Calculated properties

We ran r²SCAN+rVV10 on a 2D sheet of cerium tritelluride (biaxially strained in plane by -1%) (remark: doubtful) and found that its DOS within ~0.2 eV of EF is 0.424 states/eV per atom and its spin polarisation of the electronic states near the Fermi level is 56.40 %.
We ran r2SCAN on bcc indium (initial structure: I4/mmm) and found that its DOS within ~0.2 eV of EF is 0.440 states/eV per atom, its Fermi velocity averaged over the Fermi surface is 16.10 10⁵ m/s, its C11 is 38.80 GPa, its C12 is 45.06 GPa, its C44 is 7.95 GPa and its energy relative to bcc is 0.00 meV per atom.
We ran PW91 on LaRhAs (I41md) (+1.5% uniaxial strain along [110]) and found that its DOS within ~0.2 eV of EF is 0.565 states/eV per atom.
When CaCu5-type SrCu5 (biaxial ε∥ = -3%, (0001) plane) is calculated with LDA (VWN), the DOS within ~0.2 eV of EF is 0.461 states/eV per atom.
When molybdenum diarsenide (C2/m) is calculated with PBEsol, the DOS within ~0.2 eV of EF is 0.350 states/eV per atom.
When Ta2HfC3 (I4/mmm) (on the lattice of Ta2NbC3) is calculated with rSCAN, the DOS within ~0.2 eV of EF is 0.263 states/eV per atom.
When TiNb4CN4 (C2/m) (+3% uniaxial strain parallel to [100]) is calculated with r²SCAN+rVV10, the DOS within ~0.2 eV of EF is 0.409 states/eV per atom.
We ran PBEsol on V3W (Fm-3m) and found that its DOS within ~0.2 eV of EF is 1.352 states/eV per atom and its Fermi velocity averaged over the Fermi surface is 4.444 10⁵ m/s.
When MoReSe4 (P-6m2) is calculated with SCAN, the DOS within ~0.2 eV of EF is 0.509 states/eV per atom.
When rutile-type tungsten dioxide (biaxial ε∥ = -1.2%, (001) plane) is calculated with PBEsol (remark: doubtful), the DOS within ~0.2 eV of EF is 0.266 states/eV per atom.
We ran PBEsol on Pd3Ag3Sn2 (Pmm2) (biaxial ε∥ = -2.4%, (100) plane) and found that its DOS within ~0.2 eV of EF is 0.380 states/eV per atom and its direction-averaged in-plane stress σip (positive for tension) is -5.437 GPa.
When a 2D sheet of NbW3S8 (uniaxial ε = +2.4% along the shortest lattice translation) is calculated with GFN1-xTB (tight binding), the DOS within ~0.2 eV of EF is 0.495 states/eV per atom, the energy difference ΔE with respect to the unstrained lattice is 4.524 meV per atom and the 2D uniaxial stress σ (positive in tension) is 2.034 N/m.